crystal  symmetry  system  functional  volume strain εV in tension at ε = 15% [%]  volume strain εV in tension at ε = 17.5% [%]  volume strain εV in tension at ε = 20% [%]  volume strain εV in tension at ε = 22.5% [%]
Si (silicon)  Fd-3m  periodically ordered alloy containing 1 Sn_Si per 8 Si lattice sites, neutral Si7Sn cell of symmetry P-43m, in tension along [111], other stresses relaxed  r2SCAN  11.2  13.3  15.4  17.5